Simulation summary

Calculations on an O vacancy with added F near the interface of monoclinic HfO2(001) on amorphous SiO2 (at a depth of 0.6 Å in amorphous SiO2 from interface 1) with r²SCAN (remark: one site in one model; a metastable level in HSE06; includes a wider rearrangement of the stack; its depth differs with its charge; the same calculation in HSE06 missed its lab check) yield a defect level (0/-1) measured from the valence band edge of monoclinic HfO2 of 4.00 eV.